Computed values

DFT (LDA) predicts that Mo3Ru in Immm (on the lattice of Nb3Ru) has a density of states within about 0.2 eV of the Fermi level of 1.045 states/eV per atom and a mean Fermi velocity of 3.780 10⁵ m/s.
rVV10 gives Te4Sb3AsCl4 in Cm (-1% (001) biaxial strain) an energy relative to the unstrained cell of 0.788 meV/atom and a mean in-plane stress, positive in tension of -0.403 GPa.
r2SCAN+rVV10 predicts that ZnSiN2 in R3m (-1.5% (10-10) biaxial strain) has a computed smallest direct gap of 1.168 eV.
hybrid DFT (HSE06) predicts that BiMoN3 in Pmc21 (on the lattice of YMoN3) has a computed smallest direct gap of 1.483 eV.
r2SCAN+rVV10 predicts that Ca4PbTeSe4 in I4/m has an electron effective mass of 0.44 m_e.
DFT (r2SCAN) gives TiZn5 in Cmmm (keeping the HfZn5 lattice) a lowest optical phonon at the zone centre (negative if imaginary) of 97.09 cm⁻¹.
DFT (LDA) predicts that Na6O2S in P-31m (remark: doubtful) has a hole mass (harmonic mean over directions) of 5.077 m_e.
r2SCAN+rVV10 predicts that CaPtN in P4_2/mmc has a resistivity times mean free path, ρλ (along c) of 296.0 10⁻¹⁶ Ω m².